the gas-phase reaction La(iPr-fmd)3 + NH3 → La(NH2)(iPr-fmd)2 + HiPr-fmd, iPr-fmd: N,N'-diisopropylformamidinato by ωB97M-V//PBE0-D3(BJ) (remark: not checked against measurements) -> reaction enthalpy at 298 K 115.0 kJ mol⁻¹, ΔG (298 K, 1 bar) 93 kJ mol⁻¹, ΔG (500 K, 1 bar) 75 kJ mol⁻¹, ΔG (700 K, 1 bar) 56 kJ mol⁻¹
pristine TiN(100), reaction MoCl5 → MoCl4* + Cl* at a full inhibitor layer of aniline (bound by aniline → C6H6N* + ½ H2; 4.5 per nm²), less one molecule per cell,, cell footprint 1.78 nm² by rev-vdW-DF2//r2SCAN+rVV10 (remark: not checked against measurements) -> energy of the adsorbed products relative to the separated reactants -3.85 eV
methyl-functionalized amorphous SiO2 (model of SiOCH) with 2.8 Si-CH3/nm² and 1.4 OH/nm², reaction OH* + PhSH → SPh* + H2O (PhSH = benzenethiol), cell footprint 1.45 nm² by r2SCAN+rVV10 (remark: not checked against measurements; one patch of a glass that a learned potential made; the slab may have a lower form) -> energy of the adsorbed products relative to the separated reactants 0.17 eV, reaction energy between isolated reactants and isolated products 0.53 eV, ΔE_rxn (separated reactants → separated products, surface annealed) 0.33 eV, byproduct desorption energy, E_des 0.36 eV
a shorted capacitor of polar (Pca21) Hf0.5Zr0.5O2 (001) between W(110) electrodes, 8 cation planes thick, ordered alloy, bcc W strained to fit the film, abrupt single-domain model, polarization counted from cubic fluorite, with Nb in place of all the outermost cations and 1/2 O added for each outermost cation at its top interface, polarized away from the top interface by r2SCAN+rVV10 (remark: the same calculation in HSE06 missed its lab check) -> conduction-band offset from the electrode Fermi level (P away from the interface) 1.72 eV, electron Schottky barrier height with polarization pointing toward the interface 1.93 eV, p-type SBH (polarization away from the interface) 2.91 eV, p-type Schottky barrier with polarisation pointing towards the interface 2.70 eV
gaseous Ti(OMe)4(NH3) by PBE0-D3(BJ) -> shortest Ti–O bond distance between the central atom and a ligand 1.780 angstrom, longest Ti-O bond length, centre to ligand 1.844 angstrom, r(Ti-N) between the central atom and the ligand 2.296 angstrom, q(Ti) of the central atom, IAO 1.53 e, Bader charge of the central Ti atom 2.34 e
O vacancy with added S near the amorphous Al2O3/amorphous InGaZnO4 interface, at a depth of 5.1 Å in amorphous Al2O3 from interface 1 by HSE (remark: one site in one model) -> net spin moment, q = +4 0.00 μB, shortest bond length of the S atom, to O, charge state +4 1.624 angstrom, partial charge of the sulfur atom from intrinsic atomic orbitals, charge state +4 0.96 e
Co (0001), bare, reaction Hf(NMe2)4 → C8H23HfN4* + H* (by C-H scission; Hf(NMe2)4 = tetrakis(dimethylamido)hafnium) at a full inhibitor layer of butanethiol (bound by BuSH → C4H9S* + ½ H2; 6.1 per nm²), lateral cell area 1.47 nm², under 10 Pa of gas by transition-state theory on optB88-vdW//r2SCAN+rVV10 (remark: not checked against measurements; a surface atom is drawn up, over an unknown barrier; from a constrained structure, not a true saddle; with estimated vibrations) -> log10 of the rate constant from the adsorbed state in s⁻¹ at 250 °C -39.5
gas-phase dissociation Rh(thd)(CO)2⁺ → Rh(CO)2 + thd⁺ (rearranged), thd: 2,2,6,6-tetramethyl-3,5-heptanedionato by ωB97M-V//ωB97X-D3(BJ) (remark: not checked against measurements) -> dissociation energy D_0 2.43 eV